Within DFT (LDA), Mg2CdC3N6 (C2/m) is found to have an effective mass of electrons of 1.05 m_0.
Within PBE+D3, a film with its surfaces parallel to the (10-10) planes of ZnTe (zinc telluride) (around 11 angstroms thick, outermost tellurium swapped out for oxygen) is found to have a calculated band gap of 0.58 eV.
The neutral point defect Sb_In in beta-Sn-type indium monoantimonide (Sb-rich limit, 32-atom supercell) was studied in PBE+D3 (remark: doubtful: it includes the strain energy of another functional's geometry), where its E_form equals 0.26 eV.
The (10-10) facet of wurtzite magnesium telluride (P6_3mc) (12.0 Å thick) was studied in DFT-PBE, where its average nearest-neighbor distance equals 2.762 angstrom, its film thickness measured between the outermost atomic centers equals 9.811 angstrom and its minimum distance between any two atoms equals 2.685 angstrom.
Within PBEsol+D3(BJ), the (11-20) surface of MgZnSe2 (R3m) (8.2 Å film) is found to have a conduction band minimum below the vacuum level of 3.72 eV.
InCu3O2 (P2) was studied in DFT-PBE, where its volume per atom equals 16.0 Å^3/atom.
Within HSE06@PBE, the (11-20) facet of In3AlP4 (P3m1) (4.1 Å thick) is found to have a conduction band minimum below the vacuum level of 3.39 eV.
Within DFT-r2SCAN, the (10-10) facet of low quartz (silicon(IV) oxide) (11.4 Å thick) (remark: doubtful: it includes the strain energy of another functional's geometry) is found to have a surface energy per unit area of 2.72 J m⁻². In experiments on the (10-10) surface of SiO2 (P3221), the surface energy is 1 J/m² (quartz, single crystal, (10-10) face).
Within DFT-r2SCAN, the (111) facet of bcc indium metal (7.7 Å thick) is found to have a WF of 3.96 eV. In experiments on In (tetragonal, I4/mmm), the work function is 4.12 eV.
The (11-20) facet of InGaAsSb (R3m) (4.4 Å thick) was studied in DFT-PBE, where its conduction band minimum below the vacuum level equals 3.78 eV.
The point defect Pb_Na (9-fold site) in Na2Mn2AsSb (P4mm) (1 in every 8 substituted) was studied in DFT-PBEsol (remark: doubtful), where its net spin magnetization integrated over the cell equals 0.002 μ_B and its highest spin moment of any atom equals 3.426 μ_B.
Within DFT-r2SCAN, Cd substituting for Al in MnFe2Al (Immm) (under +0.75% of biaxial strain in the (100) plane ({110} on the underlying cubic axes), 1 in 8) (remark: doubtful: it includes the strain energy of another functional's geometry) is found to have a substitution energy E_sub of 2.62 eV.
GaAlO3 (R32) was studied in r2SCAN+D4, where its volume per atom equals 9.0 Å^3/atom.
The (11-20) facet of Ge5Si2C (P3m1) (7.5 Å thick) was studied in DFT (LDA) (remark: doubtful: it includes the strain energy of another functional's geometry), where its surface energy per unit area equals 0.72 J m⁻².
The neutral point defect S_Hg in Cd2HgS3 (I-4m2) (biaxial ε∥ = +1% on (001), 30 atoms/cell) was studied in DFT-HSE06, where its calculated largest energy gap near the Fermi level equals 1.670 eV and its calculated E_gap (HOMO-LUMO) equals 1.670 eV.
In2SeS (Pmn2_1) was studied in DFT-PBE, where its directional harmonic mean hole mass ⟨1/mh*⟩⁻¹ equals 0.621 m_0.
Within PET-OMat-S (machine-learned potential), the (001) surface of Co5Pt (P2/m) (6.1 Å film) is found to have a surface energy per unit area of 2.30 J m⁻².
Within DFT-PBEsol, the point defect Fe_V in a sheet of V2CO2 (1 in every 8 substituted) is found to have a density of states N(E) averaged over approximately EF ± 0.4 eV of 0.670 states/eV per atom, a near-EF spin polarization of -0.93 %, a net spin magnetization integrated over the cell of 4.399 μ_B and a highest spin moment of any atom of 2.653 μ_B.
The (001) facet of WGeSi (Cmcm) (11.6 Å thick) was studied in DFT-PBE, where its average nearest-neighbor distance equals 2.572 angstrom, its film thickness measured between the outermost atomic centers equals 9.912 angstrom and its minimum distance between any two atoms equals 2.517 angstrom.
Within CHGNet 0.3.0 (machine-learned potential), the (100) facet of rutile tin(IV) oxide (P4_2/mnm) (4.8 Å thick) is found to have a surface energy per unit area of 0.94 J m⁻².
Within PET-OMAD-S (machine-learned potential), the neutral point defect Si_Nb in NbTi3C2Si2 (Pmm2) (supercell size: 32 atoms, reference: pure elements) is found to have an E_form of 0.34 eV.
A sheet of CdCl2 (R-3m) (2 layers) was studied in DFT (LDA), where its effective mass of electrons equals 0.38 m_0.
Within DFT-PBE, the neutral point defect Fe_Pt in Fe6PtNi (Fm-3m) (supercell size: 32 atoms, reference: pure elements) is found to have an E_form of 0.88 eV.
HfZrTi2O8 (P2) was studied in DFT-PBEsol, where its energy of mixing ΔE_mix (reference states: ZrTiO4 and HfTiO4, both in space group P2/c) equals 0.034 meV/atom.
The neutral point defect V_O (site 4 of 4) in SnHf2SiO8 (Imm2) (calculated in a cell of 24 atoms) was studied in DFT-PBE, where its calculated largest energy gap near the Fermi level equals 2.159 eV and its calculated E_gap (HOMO-LUMO) equals 2.159 eV.
Within HSEsol, the (001) facet of orthorhombic tin difluoride (8.2 Å thick) is found to have a calculated band gap of 4.59 eV.
The point defect N_O (next to 1 Mo) in WMoO6 (P4mm) (1 in every 24 substituted) was studied in DFT-PBEsol, where its substitution energy E_sub equals 4.60 eV.
Within PBE+D3(BJ), Al2PSb (R3m) is found to have a volume per atom of 24.4 Å^3/atom.
The neutral point defect O_i in CSi3 (Pm) (calculated in a cell of 24 atoms) was studied in DFT-PBEsol, where its maximum host-atom displacement Δr_max equals 0.651 angstrom.
Within DFT-r2SCAN, the point defect Hf_Sc in ScNi2 (Fd-3m) (25% Hf substitution) (remark: doubtful: the average over energy may be far from the value at the Fermi level itself, and can even change the other way) is found to have a density of states N(E) averaged over approximately EF ± 0.4 eV of 0.702 states/eV per atom.
Within HSE06@PBE, MgZnSi2O6 (R3) is found to have a calculated band gap of 6.63 eV.
Within AM05, the point defect C_Ge in SnSiGe2 (P-4m2) (1 in every 16 substituted) (remark: doubtful: it includes the strain energy of another functional's geometry) is found to have a substitution energy E_sub of 1.86 eV.